We ran r2SCAN meta-GGA on Ni6Ga2H (space group Fm-3m) and found that its Ni–H nearest-neighbor distance is 1.80 Å and its Ni–Ga nearest-neighbor distance is 2.52 Å.
When orthorhombic Mg3Rh3In2 (space group Pmmm, no. 47) is calculated with r2SCAN meta-GGA, the Mg–Rh nearest-neighbor distance is 2.67 Å, the Rh–In nearest-neighbor distance is 2.72 Å and the Mg–In nearest-neighbor distance is 2.88 Å.
We ran r2SCAN meta-GGA on orthorhombic Mg3RhGa (space group Pmmn, no. 59) and found that its Rh–Ga nearest-neighbor distance is 2.47 Å and its Mg–Rh nearest-neighbor distance is 2.60 Å.
We ran r²SCAN+rVV10 on monoclinic K3Pr2DyTe6 (space group C2/m, no. 12) and found that its Dy–Te nearest-neighbor distance is 3.10 Å, its Pr–Te nearest-neighbor distance is 3.20 Å and its K–Te nearest-neighbor distance is 3.47 Å.